W2Hf2S7Se (Pm), on the lattice of W2Mo2S7Se by LAK → N(E) within ~0.4 eV of E_F 0.391 states/eV per atom
In₃Cu₅O₄ (Cm), under 3 GPa pressure by SCAN (remark: doubtful) → N(E) within ~0.4 eV of E_F 0.181 states/eV per atom
Hf2VNb3N6 (P3m1) by SCAN → N(E) within ~0.4 eV of E_F 0.492 states/eV per atom
Zr₃Ni₅Si₈ (Pmm2), under 2 GPa pressure by vdW-DF → N(E) within ~0.4 eV of E_F 0.502 states/eV per atom
WMo₃N₄ (P6₃mc), +1% equibiaxial strain in (0001) by DFT (PBEsol) → N(E) within ~0.4 eV of E_F 0.393 states/eV per atom, elastic strain energy 4.003 meV atom⁻¹, direction-averaged in-plane stress σ_ip (positive for tension) 6.090 GPa
Li₆Pb₅Al (P3m1) by DFT (PBEsol) → N(E) within ~0.4 eV of E_F 0.324 states/eV per atom
Al6P2As3Sb (P3m1) by r2SCAN meta-GGA → N(E) within ~0.4 eV of E_F 0.257 states/eV per atom
Ni₂TeCS₂ (P2₁), -0.5% equibiaxial strain in (001) by DFT (PBE) → N(E) within ~0.4 eV of E_F 0.553 states/eV per atom, elastic strain energy 0.400 meV atom⁻¹, direction-averaged in-plane stress σ_ip (positive for tension) -0.733 GPa
TiTaNb4N6 (P3m1) by r2SCAN meta-GGA → N(E) within ~0.4 eV of E_F 0.266 states/eV per atom
TiMn₂ Laves phase, +1.5% [11̄00] uniaxial strain by DFT (PBEsol) → N(E) within ~0.4 eV of E_F 1.297 states/eV per atom, elastic strain energy 1.284 meV atom⁻¹, σ_uniaxial (tensile > 0) 2.418 GPa
Mg₂Pd (P6₂22), keeping the Mg₂Ni lattice by DFT (PBEsol) → N(E) within ~0.4 eV of E_F 0.355 states/eV per atom
CuSn₅O₆ (P4mm), +2.4% (001) biaxial strain, out-of-plane dimension fixed by rev-vdW-DF2 → N(E) within ~0.4 eV of E_F 0.158 states/eV per atom, elastic strain energy 10.79 meV atom⁻¹, direction-averaged in-plane stress σ_ip (positive for tension) 4.233 GPa
ZrRuP (zirconium ruthenium phosphide) (Pnma), +0.5% [001] uniaxial strain by DFT (PBE) → N(E) within ~0.4 eV of E_F 0.559 states/eV per atom
Co₂Al₅ (P6₃/mmc), +0.8% equibiaxial strain in (0001) by WC → N(E) within ~0.4 eV of E_F 0.276 states/eV per atom
Cu3O2Se (P-6m2) by DFT-LDA (remark: doubtful) → N(E) within ~0.4 eV of E_F 0.510 states/eV per atom
Na₉Sn₄ (Cmcm), +3% shear deformation between [010] and [001] by vdW-DF → N(E) within ~0.4 eV of E_F 0.285 states/eV per atom
Fe (iron) (I4/mmm), -3.6% (110) biaxial strain, out-of-plane dimension fixed by DFT (PBE) → N(E) within ~0.4 eV of E_F 1.261 states/eV per atom, highest Γ-point phonon frequency of the simulation cell 290.6 cm^-1, largest on-site spin moment 1.270 μB, elastic strain energy 39.09 meV atom⁻¹, direction-averaged in-plane stress σ_ip (positive for tension) -17.53 GPa [experiment: unstrained Fe (γ, Fm-3m): ordered moment 0.7 μB (for Fe, neutron diffraction)]
Au₃Cu₅Sn₈ (P3̄m1) by vdW-DF-cx → N(E) within ~0.4 eV of E_F 0.359 states/eV per atom
HfZrGe₂Se₈ (C222), under 1 GPa pressure by DFT (PBE) (remark: doubtful: it relaxed to a cell whose proportions differ from the given one's by over 8%) → N(E) within ~0.4 eV of E_F 0.631 states/eV per atom
HfRu2TiO8 (Pm), at 8 GPa by DFT (PBEsol) (remark: doubtful: the average over energy may be far from the value at the Fermi level itself, and can even change the other way) → N(E) within ~0.4 eV of E_F 0.508 states/eV per atom
Zr₄Al₂CO (P3̄m1) by optB88-vdW → N(E) within ~0.4 eV of E_F 0.456 states/eV per atom
NbSn₃Se₈ (P6̄m2) by r2SCAN meta-GGA → N(E) within ~0.4 eV of E_F 0.450 states/eV per atom
HfNbO₄ (I4₁/amd), +1.5% (100) biaxial strain, out-of-plane dimension fixed by DFT (PBE) (remark: doubtful: the average over energy may be far from the value at the Fermi level itself, and can even change the other way) → N(E) within ~0.4 eV of E_F 0.629 states/eV per atom
Mo₆Cu₇ (R3̄m), +1% equibiaxial strain in (0001) by LDA (VWN) → N(E) within ~0.4 eV of E_F 0.828 states/eV per atom